| Compound | Symmetry | System | Functional | Remark | Result |
|---|---|---|---|---|---|
| Al3GaIn2N6 | No. 156 | neutral In-on-Al antisite (InAl) (site 2 of 3), pure-element reservoirs, 36-atom supercell | r2SCAN | doubtful: it includes the strain energy of another functional's geometry | E_f 2.6 eV |
| SnGe3 | No. 160 | (11-20) slab, 6.3 Å slab, dangling bonds saturated with H | PBEsol | - | nucleus-to-nucleus film thickness excluding hydrogen atoms 4.272 Å; smallest separation between two non-hydrogen atoms 2.446 Å |